First-principles data

We ran optB88-vdW//rev-vdW-DF2 on the elementary step SiH$_{3}$N(CH$_{3}$)$_{2}$* → SiH$_{2}$N(CH$_{3}$)$_{2}$* + H* on the Si termination of NbSi$_{2}$(10-12) at 6.5 nm⁻² Br precoverage (in-plane cell area 1.53 nm²) (remark: the same calculation in rev-vdW-DF2 missed its lab check on clean surfaces' barriers; the surface itself rearranges; the layer rearranges into a higher form than its reference, and a lower one may exist; getting through the layer probably has a higher barrier; it binds differently on the clean surface) and found that its difference in gas-referenced transition-state energy between the covered and clean surfaces (covered − clean) is 1.59 eV.

When *IrH(CO)$_{4}$ → *Ir(CO)$_{4}$ + *H on CO*-precovered Ir(111), 5.8 CO* nm⁻² (in-plane cell area 1.03 nm²) is calculated with optB88-vdW//rev-vdW-DF2 (remark: the same calculation in rev-vdW-DF2 missed its lab check on clean surfaces' barriers; the layer rearranges into a higher form than its reference, and a lower one may exist; only an estimate, as no saddle converged; the clean surface's value is doubtful), the difference in gas-referenced transition-state energy between the covered and clean surfaces (covered − clean) is 0.99 eV.

We ran r2SCAN+rVV10//rev-vdW-DF2 on the reaction SiH3CH3* → CH3* + SiH3* on Si-terminated IrSi(011) (axes b < a < c) precovered with 5.1 F per nm² (in-plane cell area 1.57 nm²) (remark: the same calculation in rev-vdW-DF2 missed its lab check on clean surfaces' barriers; the barrier may be too high, as the path starts above the reactants' lowest state; the surface itself rearranges; the layer rearranges into a higher form than its reference, and a lower one may exist; the clean surface's value is doubtful) and found that its difference in gas-referenced transition-state energy between the covered and clean surfaces (covered − clean) is 1.43 eV.

When cleavage of AlI$_{3}$* into AlI$_{2}$* and I* on NiAl(110) with Al/Ni termination and 3.7 preadsorbed Cp per nm² (in-plane cell area 1.64 nm²) is calculated with RPBE//rev-vdW-DF2 (remark: the barrier may be too high, as the path starts above the reactants' lowest state; the saddle has no imaginary mode on a rigid slab; it binds differently on the clean surface; the clean surface's cell may differ in width; the clean surface's value is doubtful), the difference in gas-referenced transition-state energy between the covered and clean surfaces (covered − clean) is 2.44 eV.